DFT results

RhZrTi4 (P4/mmm) / PBEsol+SOC (remark: doubtful: it includes the strain energy of another functional's geometry) / formation energy -0.27 eV/atom
AgCd5 (P-6m2), fixed Au5Ag cell / DFT-PBEsol / electrical resistivity at 300 K 4.1 micro-ohm cm
ordered ScSe0.5Te0.5 (R-3m) / DFT-HSE06 / electronic density of states near the Fermi level (within about 0.2 eV) 0.419 states/eV per atom / average Fermi velocity 3.900 10⁵ m/s / isotropic shear modulus μ (Hill approximation) 32.65 GPa / isotropic Young's modulus in the Voigt–Reuss–Hill (VRH) scheme 86.00 GPa / elastic tensor component C11 118.0 GPa / elastic tensor component C12 59.98 GPa
InCd2KSe4 (I-42m), (001) in-plane biaxial strain of +3% / DFT-PBEsol (remark: doubtful: it relaxed to a cell whose proportions differ from the given one's by over 8%) / cell volume per atom 30.0 Å³/atom
GaAl2N3 (P3m1), +2% biaxial strain in the (0001) plane, other dimensions held / DFT-r2SCAN / mean nearest-neighbour distance 1.914 Å / d_min(Ga–first shell) 1.958 Å / longest center-to-vertex distance in the Ga coordination polyhedron 1.974 Å
GaAl3P3Sb (Cm), at 1 GPa / MN12-SX / theoretical minimum vertical band gap 1.049 eV
hafnium(IV) oxide (Pca21), +1.2% [100]/[010] shear strain / DFT-r2SCAN / lowest optical phonon frequency at Γ (imaginary shown as negative) 121.5 cm-1 / mean high-frequency relative permittivity 4.701 / long-wavelength refractive index n_∞ averaged over polarisation directions 2.168; vs experiment: unstrained HfO2 (phase not stated): electronic permittivity 4 (refractive index squared), refractive index 2.122 (at 589 nm)
CuSrF4 (I4/mcm) / DFT-PBEsol / theoretical bandgap 1.06 eV
SnCdCu2SSe3 (Cm), uniaxial strain ∥ [010]: +2% / r2SCAN+rVV10 / strain energy 1.962 meV atom⁻¹ / uniaxial stress (tension positive) 1.346 GPa
TaZnBi (I4/mmm) / DFT-r2SCAN / electronic density of states near the Fermi level (within about 0.2 eV) 0.313 states/eV per atom
MgHgTe2 (P3m1) / SG4 / formation energy -0.42 eV/atom
ScAuAg (I4mm), +2% uniaxial strain along [110] / DFT-PBEsol / electronic density of states near the Fermi level (within about 0.2 eV) 0.375 states/eV per atom / average Fermi velocity 5.410 10⁵ m/s / strain energy 4.113 meV atom⁻¹ / uniaxial stress (tension positive) 3.697 GPa
CuRu (Pmma) / mBEEF (remark: doubtful) / electronic density of states near the Fermi level (within about 0.2 eV) 0.898 states/eV per atom / average Fermi velocity 3.148 10⁵ m/s
BaAuO2 (C2/m), on the lattice of CaAuO2 / DFT-PBEsol / theoretical bandgap 0.60 eV
In2Hg2Sr (I4/mmm) / DFT-r2SCAN / lowest optical phonon frequency at Γ (imaginary shown as negative) 31.34 cm-1
AuCo4Sc (F-43m) / DFT (LDA) / near-E_F spin polarization -68.53 % / maximum site-projected spin moment 1.303 μ_B